Within r²SCAN, As substituting for O at the I1 intrinsic stacking fault on (0001) in ZnO (No. 186) (q = -1) (remark: not checked against measurements) is found to have a dopant segregation energy at the site closest to the fault plane, taken from the side of the polar fault with the lower dopant energy, negative values meaning segregation is favored of -0.051 eV.
Nickel on the ruthenium sublattice at the γ<sub>us</sub> configuration for (10-10) slip by 1/3[-12-10] in Ru (No. 194) was studied in r²SCAN (remark: not checked against measurements; the reference site may not be converged), where its segregation energy at the site closest to the fault plane (negative = bound) equals -0.098 eV and its ΔE<sub>seg</sub> (most favorable site near the fault, negative = segregation favored) equals -0.220 eV.
Within r2SCAN (VASP), Zr_Si at a single Shockley stacking fault (1SSF) of type (3,1) on (0001) in SiC (No. 186) (4H, Zhdanov sequence towards the Si face, q = 0) (remark: not checked against measurements) is found to have a segregation energy E<sub>seg</sub> from a cubic site in the bulk to the site nearest the stacking-fault plane (negative values indicate attraction) of 0.232 eV and a ΔE<sub>seg</sub> (most stable site near the fault vs. bulk cubic site, < 0 if bound) of -0.006 eV.
Within r²SCAN, the nitrogen vacancy at the (11-20) prismatic stacking fault in GaN (No. 186) (displacement vector 1/2[1-101], charge state +1) (remark: not checked against measurements) is found to have a segregation energy at the site closest to the fault plane (negative = bound) of -0.486 eV.
substitutional O at the Rh site 2.3 Å below the Al/Rh-terminated RhAl(110) surface (O does not stay on-site when relaxed) was studied in RPBE on rescaled rev-vdW-DF2 geometries (remark: the same calculation in rev-vdW-DF2 missed its lab check on pure metals; metastable, as the impurity lies over 1 eV lower away from the site; reference state: run without spin, though it may be magnetic), where its energy of segregation from the corresponding site 4.3 Å deep to this site (negative if favorable) equals -0.46 eV.
Within r²SCAN, substitutional Bi solute on the N site at the (0001) deformation fault (I2) in InN (No. 186) (q = 0) (remark: not checked against measurements) is found to have a segregation energy at the site closest to the fault plane (negative = bound) of -0.212 eV and a change in fault energy per 1% of sites, estimated for a dilute random solid solution of -1.8 mJ/m².
one indium atom incorporated on the iridium sublattice of IrSi at 0.8 Å below the silicon-terminated (011) face (c > a > b cell setting, In does not stay on the site when relaxed) was studied in r2SCAN+rVV10 on rescaled rev-vdW-DF2 geometries (remark: the same calculation in rev-vdW-DF2 missed its lab check on pure metals; reference state: a whole plane shifted sideways, so it may depend on the slab's size), where its energy of segregation from the corresponding site 3.5 Å deep to this site (negative if favorable) equals -1.19 eV.
As substituting for Ga at the (111) coherent twin boundary in GaP (No. 216) (twinned by rotation, not reflection, net charge 0) was studied in r2SCAN (VASP) (remark: not checked against measurements), where its segregation energy at the site closest to the fault plane (negative = bound) equals -0.053 eV, its ΔE<sub>seg</sub> (most favorable site near the fault, negative = segregation favored) equals -0.139 eV and its change in the fault energy per 1% of sites (of the Ga sites, estimated for a dilute random solution) equals -2.0 mJ/m².
Cd-site Hg at the (111) ISF in CdTe (No. 216) (q = 0) was studied in PBEsol on r2SCAN geometries (remark: not checked against measurements), where its segregation energy at the site closest to the fault plane (negative = bound) equals 0.006 eV and its ΔE<sub>seg</sub> (most favorable site near the fault, negative = segregation favored) equals 0.002 eV.
Within PBEsol on r2SCAN geometries, substitutional Ga solute on the Cd site at the (0001) deformation fault (I2) in CdS (No. 186) (q = +1) (remark: not checked against measurements) is found to have a dopant segregation energy at the site closest to the fault plane, taken from the side of the polar fault with the lower dopant energy, negative values meaning segregation is favored of 0.037 eV and a minimum segregation energy over sites near the planar fault, for the side of the polar fault on which the defect has the lower energy, negative if bound to the fault of 0.002 eV.
In on Zn's site at the intrinsic stacking fault on (111) in ZnSe (F-43m) (charge +1) was studied in r²SCAN (remark: not checked against measurements), where its dopant segregation energy at the site closest to the fault plane, taken from the side of the polar fault with the lower dopant energy, negative values meaning segregation is favored equals -0.015 eV.
Within r²SCAN, Ta on Ir's site at the top of the slip by 1/6[11-2] on (111) in Ir (Fm-3m) (remark: not checked against measurements) is found to have a segregation energy at the site closest to the fault plane (negative = bound) of -0.052 eV, a ΔE<sub>seg</sub> (most favorable site near the fault, negative = segregation favored) of -0.196 eV and a change in fault energy per 1% of sites, estimated for a dilute random solid solution of -10.1 mJ/m².